When Hf6NO [R-3] is calculated with DFT (r2SCAN), the DOS near E_F (about ±0.4 eV) is 0.478 states/eV per atom. We ran AM05 on Ni on the Rh site (next to 8 Rh and 4 V) in VRh6Ga [P4/mmm] (site fraction 1/24) (remark: doubtful: it includes the strain energy of another functional's geometry) and found that its substitutional energy is 0.1 eV. When Rh7Pt5 [C2/m] is calculated with DFT (r2SCAN), the DOS near E_F (about ±0.4 eV) is 1.518 states/eV per atom. We ran r2SCAN+D4 on a CdZn2SeTe2(100) slab [I-4m2] (4.3 Å thick film) and found that its EA is 3.3 eV. When Ge on the C site in niobium gallium carbide MAX phase (site fraction 1/8) is calculated with hybrid DFT (HSE06), the substitutional energy is 4.4 eV. When SrAu2Ag2 [I4/mmm] is calculated with BEEF-vdW, the DOS near E_F (about ±0.4 eV) is 0.345 states/eV per atom. When the (100) surface of TiCo3 [I4/mmm] (5.3 Å film) is calculated with DFT (r2SCAN) (remark: doubtful), the DOS near E_F (about ±0.2 eV) is 0.992 states/eV per atom, the spin polarization ratio near the Fermi energy is -26.55 % and the max. atomic spin moment m_s is 1.900 μ_B. We ran r2SCAN+SOC on Tl on the Ga site in Zr2Pt2GaBi [I-42d] (site fraction 1/4) and found that its substitutional energy is 0.9 eV.